Calculated properties

Within r²SCAN, an O atom (bonded to 1 In, 1 Ga and 2 Zn at 1.85 to 2.35 Å) in a-InGaZnO4 (cooling rate 3 K/ps) (quenched structure 7, no defects) (remark: such values missed their lab check; a learned potential made the glass) is found to have a ¹⁷O NMR quadrupolar coupling parameter C_Q of -2.84 MHz and an EFG tensor asymmetry of 0.13.
An O atom (bonded to 2 In and 1 Ga at 1.85 to 2.12 Å) in amorphous In-Ga-Zn-O (In:Ga:Zn = 2:2:1) (quenched structure 6, no defects) was studied in HSE06 on r2SCAN geometries (remark: such values missed their lab check; a learned potential made the glass), where its ¹⁷O NMR quadrupolar coupling parameter C_Q equals 4.75 MHz.
An O atom (bonded to 2 In and 1 Ga; 2.56 Å from the defect) at an O vacancy holding one H (charge -1; as H on metal; the missing O was bonded to 3 In; nearest metals In at 1.8 Å, In at 1.9 Å, In at 2.1 Å, Ga at 3.5 Å and In at 3.7 Å) in amorphous In-Ga-Zn-O (In:Ga:Zn = 3:1:1) was studied in LAK on r2SCAN geometries (remark: such values missed their lab check; a learned potential made the glass; it may ionize in a larger cell; metals trap two of the electrons, and in HSE06 such forms are almost never as stable as charge +1), where its ¹⁷O NMR quadrupolar coupling parameter C_Q equals 4.96 MHz.
An O atom (bonded to 1 In and 3 Zn; to 4 Zn without the defect; 3.23 Å from the defect) at an O vacancy holding two H (charge +2; as one H on metal and a hydroxyl; the missing O was bonded to 1 In and 3 Zn; nearest metals Zn at 1.9 Å, Zn at 1.9 Å, In at 2.4 Å, Zn at 2.5 Å and Zn at 3.0 Å) in amorphous In-Zn oxide (In:Zn = 1:3) was studied in HSE06 on r2SCAN geometries (remark: such values missed their lab check; a learned potential made the glass), where its ¹⁷O NMR quadrupolar coupling parameter C_Q equals -2.25 MHz.
An O atom (neighbours Zn at 2.01 Å (which has 5 O), In at 2.06 Å (4 O), In at 2.10 Å (6 O); 2.47 Å from the defect) at an O vacancy holding one H (charge +1; as H on metal; the missing O was bonded to 3 In and 1 Zn; nearest metals Zn at 1.8 Å, In at 2.1 Å, In at 2.5 Å, In at 2.6 Å and Zn at 3.6 Å) in amorphous In-Ga-Zn-O (In:Ga:Zn = 3:1:2) was studied in HSE06 on r2SCAN geometries (remark: such values missed their lab check; a learned potential made the glass), where its ¹⁷O NMR quadrupolar coupling parameter C_Q equals 4.47 MHz and its EFG tensor asymmetry equals 0.47.
An O atom (bonded to 1 In and 3 Zn at 1.98 to 2.09 Å) in amorphous In-Ga-Zn oxide (In:Ga:Zn = 5:1:6) (defect-free, quenched sample 3) was studied in r²SCAN (remark: such values missed their lab check; a learned potential made the glass; the sign means little, as η is near 1), where its ¹⁷O NMR quadrupolar coupling parameter C_Q equals -2.27 MHz and its EFG tensor asymmetry equals 0.96.
An O atom (bonded to 1 In and 2 Ga; 3.26 Å from the defect) at interstitial H (charge +1; as a hydroxyl; nearest metals Ga at 2.5 Å, Ga at 2.6 Å, In at 2.7 Å, Ga at 2.7 Å and In at 2.9 Å) in amorphous oxide of In and Ga in the atomic ratio 1:2 was studied in r²SCAN (remark: such values missed their lab check; a learned potential made the glass; includes a lasting rearrangement of the glass), where its ¹⁷O NMR quadrupolar coupling parameter C_Q equals 3.09 MHz and its EFG tensor asymmetry equals 0.21.
Within LAK on r2SCAN geometries, an O atom (bonded to 3 Ga; 3.37 Å from the defect) at an O vacancy (charge +2; the missing O was bonded to 3 Ga; nearest metals Ga at 2.6 Å, Ga at 2.8 Å, Ga at 2.8 Å, Ga at 3.0 Å and Ga at 3.2 Å) in amorphous-phase Ga2O3 (remark: such values missed their lab check; a learned potential made the glass) is found to have a ¹⁷O NMR quadrupolar coupling parameter C_Q of 3.22 MHz.
An O atom (bonded to 4 Zn; 2.59 Å from the defect) at interstitial H (charge -1; as H on metal; nearest metals Zn at 1.7 Å, Zn at 1.9 Å, Zn at 2.3 Å, Zn at 2.6 Å and Zn at 3.1 Å) in amorphous In-Zn oxide (In:Zn = 1:5) was studied in r²SCAN (remark: such values missed their lab check; a learned potential made the glass; usually not the lowest form at this charge), where its ¹⁷O NMR quadrupolar coupling parameter C_Q equals -1.30 MHz and its EFG tensor asymmetry equals 0.67.
An O atom (neighbours Zn at 1.91 Å (which has 4 O), Zn at 1.91 Å (4 O), Zn at 1.96 Å (4 O), Zn at 2.30 Å (5 O); 2.58 Å from the defect) at an O vacancy (charge +2; the missing O was bonded to 1 In and 2 Zn; nearest metals Zn at 2.2 Å, Zn at 2.3 Å, In at 2.4 Å, Zn at 3.1 Å and In at 3.1 Å) in amorphous In-Ga-Zn-O (In:Ga:Zn = 2:1:3) was studied in HSE06 on r2SCAN geometries (remark: such values missed their lab check; a learned potential made the glass), where its ¹⁷O NMR quadrupolar coupling parameter C_Q equals 4.41 MHz and its EFG tensor asymmetry equals 0.37.
An O atom (bonded to 2 In and 2 Zn; 3.74 Å from the defect) at an O vacancy (charge +2; the missing O was bonded to 4 In; nearest metals In at 1.8 Å, In at 2.3 Å, In at 2.7 Å, In at 2.7 Å and In at 3.4 Å) in amorphous oxide of In and Zn in the atomic ratio 1:1 was studied in LAK on r2SCAN geometries (remark: such values missed their lab check; a learned potential made the glass; the structure isn't a minimum in HSE06; includes a lasting rearrangement of the glass; the sign means little, as η is near 1), where its ¹⁷O NMR quadrupolar coupling parameter C_Q equals 3.53 MHz.
Within LAK on r2SCAN geometries, an O atom (bonded to 3 In and 1 Ga at 2.07 to 2.20 Å) in amorphous In-Ga-Zn-O (In:Ga:Zn = 2:1:1) (quenched structure 6, no defects) (remark: such values missed their lab check; a learned potential made the glass) is found to have a ¹⁷O NMR quadrupolar coupling parameter C_Q of 3.04 MHz.